Simulation summary

Crystal  Symmetry  System  Functional  Remark  Result
alpha-quartz SiO2  P3221, No. 154  nearest-neighbor V_Si–Sn_Si pair, charge state 0  r²SCAN  such values missed their lab check  O 1s XPS binding energy shift from the pristine host (initial-state approximation, one atom 1.2 Å away from the defect center) 5.00 eV; O 1s binding energy shift from the defect-free crystal in the initial-state approximation, for one atom 1.9 Å from the defect centre (lower value of 2 site types at this distance) -0.36 eV; initial-state ΔEB(O 1s) w.r.t. perfect crystal (one atom at r = 1.9 Å from defect center, higher-valued of 2 site types at this r) 2.05 eV; O 1s XPS binding energy shift from the pristine host (initial-state approximation, one atom 2.0 Å away from the defect center) 2.34 eV; O 1s XPS binding energy shift from the pristine host (initial-state approximation, one atom 2.7 Å away from the defect center) -0.29 eV; O 1s XPS binding energy shift from the pristine host (initial-state approximation, one atom 3.0 Å away from the defect center) -0.32 eV
monoclinic Ga2O3  -  point defect C_i, charge state +2  r²SCAN  such values missed their lab check  O 1s XPS binding energy shift from the pristine host (initial-state approximation, one atom 3.1 Å away from the defect center) 0.68 eV; O 1s XPS binding energy shift from the pristine host (initial-state approximation, one atom 3.2 Å away from the defect center) 0.77 eV; O 1s XPS binding energy shift from the pristine host (initial-state approximation, one atom 3.8 Å away from the defect center) 1.06 eV
monoclinic ZrO2  P21/c, No. 14  point defect Sc_Zr, charge state -1  r²SCAN  such values missed their lab check  O 1s binding energy shift from the defect-free crystal in the initial-state approximation, for one atom 2.1 Å from the defect centre (lower value of 2 site types at this distance) -0.46 eV; initial-state ΔEB(O 1s) w.r.t. perfect crystal (one atom at r = 2.1 Å from defect center, higher-valued of 2 site types at this r) -0.40 eV; initial-state O 1s core-level shift (CLS) in binding energy vs. pristine bulk, mean over 3 atoms 2.2 Å from the defect centre -0.39 eV; O 1s binding energy shift from the defect-free crystal in the initial-state approximation, for one atom 2.3 Å from the defect centre (lower value of 2 site types at this distance) -0.40 eV; initial-state ΔEB(O 1s) w.r.t. perfect crystal (one atom at r = 2.3 Å from defect center, higher-valued of 2 site types at this r) -0.30 eV; O 1s XPS binding energy shift from the pristine host (initial-state approximation, one atom 3.6 Å away from the defect center) -0.18 eV
monoclinic HfO2  P21/c  S on O's site, charge 0, on the O site with 3 Hf at 2.04 to 2.14 Å  r²SCAN  such values missed their lab check  initial-state ΔEB(O 1s) w.r.t. perfect crystal (one atom at r = 4.3 Å from defect center, higher-valued of 2 site types at this r) 0.26 eV
HfZrO4  Pc, No. 7  nearest-neighbor H_i–C_O pair, ferroelectric orthorhombic phase with alternating (001) planes of Hf and Zr, q = +3, at the O site neighboring 2 Zr at 2.04–2.16 Å and 1 Hf at 2.13 Å  r²SCAN  such values missed their lab check  O 1s XPS binding energy shift from the pristine host (initial-state approximation, one atom 3.0 Å away from the defect center) 0.49 eV; O 1s XPS binding energy shift from the pristine host (initial-state approximation, one atom 3.1 Å away from the defect center) 0.39 eV; O 1s XPS binding energy shift from the pristine host (initial-state approximation, one atom 3.4 Å away from the defect center) 0.43 eV; O 1s XPS binding energy shift from the pristine host (initial-state approximation, one atom 3.8 Å away from the defect center) 0.66 eV; O 1s XPS binding energy shift from the pristine host (initial-state approximation, one atom 4.0 Å away from the defect center) 0.79 eV; O 1s XPS binding energy shift from the pristine host (initial-state approximation, one atom 4.9 Å away from the defect center) 0.62 eV
InGaZnO4  P2/m  Li on Zn's site next to interstitial H, Ga and Zn ordered in rows, charge 0  r²SCAN  such values missed their lab check  O 1s XPS binding energy shift from the pristine host (initial-state approximation, one atom 1.4 Å away from the defect center) 0.75 eV; O 1s XPS binding energy shift from the pristine host (initial-state approximation, one atom 1.7 Å away from the defect center) -0.26 eV; initial-state O 1s core-level shift (CLS) in binding energy vs. pristine bulk, mean over 2 atoms 2.4 Å from the defect centre -0.54 eV; O 1s XPS binding energy shift from the pristine host (initial-state approximation, one atom 2.6 Å away from the defect center) -0.05 eV; O 1s XPS binding energy shift from the pristine host (initial-state approximation, one atom 3.3 Å away from the defect center) -0.07 eV; O 1s XPS binding energy shift from the pristine host (initial-state approximation, one atom 3.4 Å away from the defect center) -0.06 eV
α-Al2O3  R-3c, No. 167  nearest-neighbor H_i–Cl_O pair, charge state +2  r²SCAN  such values missed their lab check  initial-state ΔEB(O 1s) w.r.t. perfect crystal (one atom at r = 3.3 Å from defect center, higher-valued of 2 site types at this r) 1.41 eV; O 1s XPS binding energy shift from the pristine host (initial-state approximation, one atom 3.4 Å away from the defect center) 1.35 eV
cubic In2O3  -  point defect Be_In, q = -1, 6-fold coordinated In site, host In–O bond lengths 2.13–2.23 Å  r²SCAN  such values missed their lab check  initial-state O 1s core-level shift (CLS) in binding energy vs. pristine bulk, mean over 2 atoms 1.6 Å from the defect centre -0.46 eV; O 1s XPS binding energy shift from the pristine host (initial-state approximation, one atom 1.7 Å away from the defect center) -0.44 eV; initial-state O 1s core-level shift (CLS) in binding energy vs. pristine bulk, mean over 2 atoms 2.9 Å from the defect centre -1.12 eV; O 1s XPS binding energy shift from the pristine host (initial-state approximation, one atom 3.1 Å away from the defect center) -1.19 eV; O 1s XPS binding energy shift from the pristine host (initial-state approximation, one atom 3.4 Å away from the defect center) -0.22 eV; O 1s XPS binding energy shift from the pristine host (initial-state approximation, one atom 3.5 Å away from the defect center) -0.23 eV